{"compound": "GaAgBa₂", "space_group": "R3m", "method": "r2SCAN+rVV10", "imaginary dielectric function ε2 (interband only) at 0.5 eV": 49, "imaginary dielectric function ε2 (interband only) at 0.75 eV": 31, "imaginary dielectric function ε2 (interband only) at 1 eV": 31, "imaginary dielectric function ε2 (interband only) at 1.25 eV": 26, "imaginary dielectric function ε2 (interband only) at 1.5 eV": 19, "imaginary dielectric function ε2 (interband only) at 2 eV": 9.1}
{"compound": "TeSeBr", "space_group": "Cmcm", "method": "r2SCAN+rVV10", "imaginary dielectric function ε2 (interband only) at 0.5 eV": 0.08, "imaginary dielectric function ε2 (interband only) at 0.75 eV": 0.15, "imaginary dielectric function ε2 (interband only) at 1 eV": 0.26, "imaginary dielectric function ε2 (interband only) at 1.25 eV": 0.74, "imaginary dielectric function ε2 (interband only) at 1.5 eV": 1.7, "imaginary dielectric function ε2 (interband only) at 2 eV": 3.3}
{"compound": "Cu₃SeS", "space_group": "P6₃mc", "method": "DFT (r2SCAN)", "imaginary dielectric function ε2 (interband only) at 0.5 eV": 26, "imaginary dielectric function ε2 (interband only) at 0.75 eV": 15, "imaginary dielectric function ε2 (interband only) at 1 eV": 9.3, "imaginary dielectric function ε2 (interband only) at 1.25 eV": 2.9, "imaginary dielectric function ε2 (interband only) at 1.5 eV": 0.93, "imaginary dielectric function ε2 (interband only) at 2 eV": 0.93}
{"compound": "Mg3RuIr2Sn3", "space_group": "P-62m", "method": "DFT (r2SCAN)", "imaginary dielectric function ε2 (interband only) at 3 eV": 8.1, "imaginary dielectric function ε2 (interband only) at 5 eV": 9.4}
{"compound": "Sn₄GaPt₃La₂", "space_group": "P4̄m2", "method": "DFT (r2SCAN)", "imaginary dielectric function ε2 (interband only) at 3 eV": 13, "imaginary dielectric function ε2 (interband only) at 5 eV": 7.5}
{"compound": "WTa₃", "space_group": "Cmcm", "method": "DFT (r2SCAN)", "imaginary dielectric function ε2 (interband only) at 3 eV": 17, "imaginary dielectric function ε2 (interband only) at 5 eV": 16}
{"compound": "Sn₆Pd₆Ca₅", "space_group": "Im3̄m", "method": "DFT (r2SCAN)", "imaginary dielectric function ε2 (interband only) at 3 eV": 12, "imaginary dielectric function ε2 (interband only) at 5 eV": 5.8}
{"compound": "Y2Zn16In", "space_group": "R3m", "method": "DFT (r2SCAN)", "imaginary dielectric function ε2 (interband only) at 3 eV": 22, "imaginary dielectric function ε2 (interband only) at 5 eV": 4.9}
{"compound": "CuIrZr₂", "space_group": "Pmc2₁", "method": "DFT (r2SCAN)", "imaginary dielectric function ε2 (interband only) at 3 eV": 17, "imaginary dielectric function ε2 (interband only) at 5 eV": 10}
{"compound": "Ta₂BP", "space_group": "P6₃/mmc", "method": "DFT (r2SCAN)", "imaginary dielectric function ε2 (interband only) at 3 eV": 14, "imaginary dielectric function ε2 (interband only) at 5 eV": 14}
{"compound": "Ta₃ZrC₄", "space_group": "I4/mmm", "method": "DFT (r2SCAN)", "imaginary dielectric function ε2 (interband only) at 0.5 eV": 40, "imaginary dielectric function ε2 (interband only) at 0.75 eV": 14, "imaginary dielectric function ε2 (interband only) at 1 eV": 9.6, "imaginary dielectric function ε2 (interband only) at 1.25 eV": 10, "imaginary dielectric function ε2 (interband only) at 1.5 eV": 8.9, "imaginary dielectric function ε2 (interband only) at 2 eV": 5.6}
{"compound": "Ta₅TiC₄", "space_group": "C2/m", "method": "DFT (r2SCAN)", "imaginary dielectric function ε2 (interband only) at 0.5 eV": 38, "imaginary dielectric function ε2 (interband only) at 0.75 eV": 34, "imaginary dielectric function ε2 (interband only) at 1 eV": 28, "imaginary dielectric function ε2 (interband only) at 1.25 eV": 26, "imaginary dielectric function ε2 (interband only) at 1.5 eV": 27, "imaginary dielectric function ε2 (interband only) at 2 eV": 20}
{"compound": "AgMgCa", "space_group": "P6̄2m", "method": "DFT (r2SCAN)", "imaginary dielectric function ε2 (interband only) at 3 eV": 3.3, "imaginary dielectric function ε2 (interband only) at 5 eV": 2.3}
{"compound": "Zr2Ni6Ge", "space_group": "P-3m1", "method": "DFT (r2SCAN)", "imaginary dielectric function ε2 (interband only) at 3 eV": 15, "imaginary dielectric function ε2 (interband only) at 5 eV": 8.2}
{"compound": "Cu₂Mg₆Sr", "space_group": "P4/mmm", "method": "DFT (r2SCAN)", "imaginary dielectric function ε2 (interband only) at 3 eV": 3.9, "imaginary dielectric function ε2 (interband only) at 5 eV": 1.3}
{"compound": "GaRh₂Th", "space_group": "P6₃/mmc", "method": "DFT (r2SCAN)", "imaginary dielectric function ε2 (interband only) at 3 eV": 12, "imaginary dielectric function ε2 (interband only) at 5 eV": 11}